Computed values

According to r2SCAN, rhombohedral Sc₄TiTa₃N₈ (space group R3̄m) has an electrons per atom (filled shells, Sc 3d) of 1.6, a band centre from the Fermi level (filled shells, Sc 3d) of -4.40 eV, an electrons per atom (filled shells, Ti 3d) of 2.5, a band centre from the Fermi level (filled shells, Ti 3d) of -3.61 eV, an electrons per atom (filled shells, Ta 5d) of 3.1 and a band centre from the Fermi level (filled shells, Ta 5d) of -4.70 eV.
According to r2SCAN+U, K2FeIrO6 (space group Fm-3m) has an electrons per atom (filled shells, O 2p) of 4.9 and a band centre from the Fermi level (filled shells, O 2p) of -2.97 eV.
According to r2SCAN+rVV10, monoclinic K₂PaUSe₄ (space group P2/m) has an electrons per atom (filled shells, K 3p) of 6.0, a band centre from the Fermi level (filled shells, K 3p) of -15.26 eV, an electrons per atom (filled shells, Pa 6d) of 2.5, an electrons per atom (filled shells, Pa 5f) of 1.8, a band centre from the Fermi level (filled shells, Pa 5f) of -1.02 eV and an electrons per atom (filled shells, U 6d) of 2.2.
According to r2SCAN, tetragonal Tb₂FeGa₈ (space group P4/mmm) has an electrons per atom (filled shells, Ga 4p) of 1.9 and a band centre from the Fermi level (filled shells, Ga 4p) of -3.44 eV.
According to r2SCAN, Ti2Nb3Pd (space group P-1) has an electrons per atom (filled shells, Ti 3d) of 2.9, a band centre from the Fermi level (filled shells, Ti 3d) of -1.37 eV, an electrons per atom (filled shells, Nb 4d) of 4.3, a band centre from the Fermi level (filled shells, Nb 4d) of -1.77 eV, an electrons per atom (filled shells, Pd 4d) of 9.2 and a band centre from the Fermi level (filled shells, Pd 4d) of -3.85 eV.
According to r2SCAN+rVV10, monoclinic Cs₂Y₂PuS₆ (space group C2/m) has an electrons per atom (filled shells, Cs 5p) of 6.0, a band centre from the valence band top (filled shells, Cs 5p) of -8.00 eV, an electrons per atom (filled shells, Y 4d) of 1.7, an electrons per atom (filled shells, Pu 6d) of 2.4, an electrons per atom (filled shells, Pu 5f) of 5.0 and a band centre from the valence band top (filled shells, Pu 5f) of -1.17 eV.
At the r2SCAN level, tetragonal Ba₂ScZn₃Sn₄ (space group P4̄m2) shows an electrons per atom (filled shells, Sn 5s) of 1.7, a band centre from the Fermi level (filled shells, Sn 5s) of -7.48 eV, an electrons per atom (filled shells, Sn 5p) of 3.7 and a band centre from the Fermi level (filled shells, Sn 5p) of -2.51 eV.
According to r2SCAN, Y3Fe2CoNi6 (space group R-3m) has an electrons per atom (filled shells, Ni 3d) of 8.8 and a band centre from the Fermi level (filled shells, Ni 3d) of -2.13 eV.
At the r2SCAN+rVV10 level, monoclinic K₃NdTm₂S₆ (space group C2/m) shows an electrons per atom (filled shells, K 3p) of 6.0, a band centre from the valence band top (filled shells, K 3p) of -12.74 eV, an electrons per atom (filled shells, Nd 5d) of 1.8, an electrons per atom (filled shells, Tm 5d) of 1.8, an electrons per atom (filled shells, S 3p) of 4.9 and a band centre from the valence band top (filled shells, S 3p) of -1.45 eV.
According to r2SCAN+rVV10, hexagonal Ca₅Bi₃ (space group P6₃/mcm) has an electrons per atom (filled shells, Bi 6s) of 1.8, a band centre from the Fermi level (filled shells, Bi 6s) of -11.18 eV, an electrons per atom (filled shells, Bi 6p) of 4.9 and a band centre from the Fermi level (filled shells, Bi 6p) of -2.65 eV.
At the r2SCAN+rVV10 level, Tl2TeS3 (space group Pnma) shows an electrons per atom (filled shells, S 3p) of 4.6 and a band centre from the valence band top (filled shells, S 3p) of -2.44 eV.
According to r2SCAN+rVV10, monoclinic C₇H₁₂AlBCl₆N₂ (space group P2₁) has an electrons per atom (filled shells, N 2p) of 3.1, a band centre from the valence band top (filled shells, N 2p) of -5.82 eV, an electrons per atom (filled shells, H 1s) of 0.7, a band centre from the valence band top (filled shells, H 1s) of -5.02 eV, an electrons per atom (filled shells, Al 3p) of 0.8 and a band centre from the valence band top (filled shells, Al 3p) of -2.80 eV.
According to r2SCAN+rVV10, orthorhombic Cs₂MgTiTe₄ (space group Fddd) has an electrons per atom (filled shells, Te 5p) of 4.9 and a band centre from the valence band top (filled shells, Te 5p) of -1.63 eV.
According to r2SCAN+rVV10, W3MoSe4S4 (space group P-6m2) has an electrons per atom (filled shells, W 5d) of 5.0, a band centre from the valence band top (filled shells, W 5d) of -3.39 eV, an electrons per atom (filled shells, Mo 4d) of 5.1, a band centre from the valence band top (filled shells, Mo 4d) of -3.88 eV, an electrons per atom (filled shells, Se 4p) of 4.2 and a band centre from the valence band top (filled shells, Se 4p) of -3.61 eV.
According to r2SCAN+rVV10, PbCPH6Br3 (space group Pm) has an electrons per atom (filled shells, Pb 6s) of 2.0, a band centre from the valence band top (filled shells, Pb 6s) of -7.10 eV, an electrons per atom (filled shells, Pb 6p) of 1.4, an electrons per atom (filled shells, C 2p) of 3.6, an electrons per atom (filled shells, P 3p) of 2.9 and an electrons per atom (filled shells, H 1s) of 0.7.
According to r2SCAN, FePt5Ag2 (space group I4/mmm) has an electrons per atom (filled shells, Fe 3d) of 6.4, a band centre from the Fermi level (filled shells, Fe 3d) of -4.10 eV, an electrons per atom (filled shells, Pt 5d) of 9.0, a band centre from the Fermi level (filled shells, Pt 5d) of -3.32 eV, an electrons per atom (filled shells, Ag 4d) of 9.8 and a band centre from the Fermi level (filled shells, Ag 4d) of -4.49 eV.
At the r2SCAN level, orthorhombic Ti₃CrRh₂ (space group Cmmm) shows an electrons per atom (filled shells, Ti 3d) of 2.8, a band centre from the Fermi level (filled shells, Ti 3d) of -2.28 eV, an electrons per atom (filled shells, Cr 3d) of 5.4, a band centre from the Fermi level (filled shells, Cr 3d) of -1.28 eV, an electrons per atom (filled shells, Rh 4d) of 8.3 and a band centre from the Fermi level (filled shells, Rh 4d) of -3.60 eV.
At the r2SCAN level, hexagonal Bi₂Nb₃S₆ (space group P6₃/mcm) shows an electrons per atom (filled shells, Bi 6s) of 1.9, a band centre from the Fermi level (filled shells, Bi 6s) of -10.73 eV, an electrons per atom (filled shells, Bi 6p) of 2.7, a band centre from the Fermi level (filled shells, Bi 6p) of -2.63 eV, an electrons per atom (filled shells, Nb 4d) of 4.1 and an electrons per atom (filled shells, S 3p) of 4.4.
According to r2SCAN+rVV10, monoclinic C₄H₈Cl₂O₂Sn (space group P2₁/c) has an electrons per atom (filled shells, C 2p) of 3.0, a band centre from the valence band top (filled shells, C 2p) of -3.80 eV, an electrons per atom (filled shells, O 2p) of 4.7, a band centre from the valence band top (filled shells, O 2p) of -2.99 eV, an electrons per atom (filled shells, Cl 3p) of 5.3 and a band centre from the valence band top (filled shells, Cl 3p) of -1.36 eV.
At the r2SCAN level, cubic ZrRhIrSn (space group F4̄3m) shows an electrons per atom (filled shells, Zr 4d) of 2.9, a band centre from the Fermi level (filled shells, Zr 4d) of -3.64 eV, an electrons per atom (filled shells, Rh 4d) of 8.5, a band centre from the Fermi level (filled shells, Rh 4d) of -3.03 eV, an electrons per atom (filled shells, Ir 5d) of 8.1 and a band centre from the Fermi level (filled shells, Ir 5d) of -3.42 eV.
According to r2SCAN, monoclinic AuZn₂Ga₈ (space group C2/m) has an electrons per atom (filled shells, Ga 4p) of 2.1 and a band centre from the Fermi level (filled shells, Ga 4p) of -3.95 eV.
According to r2SCAN, Na4CePu3S8 (space group R-3m) has an electrons per atom (filled shells, S 3p) of 4.7 and a band centre from the valence band top (filled shells, S 3p) of -3.26 eV.
According to r2SCAN+rVV10, Tl2HfSnS5 (space group Cmc21) has an electrons per atom (filled shells, Sn 5p) of 2.0, an electrons per atom (filled shells, S 3p) of 4.6 and a band centre from the valence band top (filled shells, S 3p) of -2.85 eV.
According to r2SCAN+rVV10, monoclinic Ca₂AgAuBi₂ (space group Pm) has an electrons per atom (filled shells, Ag 4d) of 9.9, a band centre from the Fermi level (filled shells, Ag 4d) of -5.73 eV, an electrons per atom (filled shells, Au 5d) of 9.8, a band centre from the Fermi level (filled shells, Au 5d) of -5.27 eV, an electrons per atom (filled shells, Bi 6s) of 1.8 and a band centre from the Fermi level (filled shells, Bi 6s) of -11.54 eV.